Simulation summary

formula; system; method; remark; quadrupole coupling C_Q of ⁶⁷Zn [MHz]
amorphous InGaZnO4 of low density (5.53 g/cm³); "Zn atom (bonded to 5 O; to 4 O without the defect; 3.56 Å from the defect) at an O vacancy holding two H (charge 0; as two H on metals; the missing O was bonded to 4 In; nearest metals In at 2.1 Å, In at 2.3 Å, In at 2.3 Å, In at 2.5 Å and Zn at 3.5 Å)"; HSE06 on r²SCAN geometries; "such values missed their lab check; a learned potential made the glass; the structure isn't a minimum in HSE06"; -16.3